Formula	Method	Ti-C distance in the transition state (breaking bond) [Å]	Net Bader charge on the adsorbate in the transition state [e]	Zero-point correction to the forward barrier [eV]
Ti(CH3)2* dissociation to Ti(CH3)* and CH3* on the silicon-terminated (021) surface of C49-phase TiSi2 (a < c < b setting)	rev-vdW-DF2	2.98	-0.21	-0.01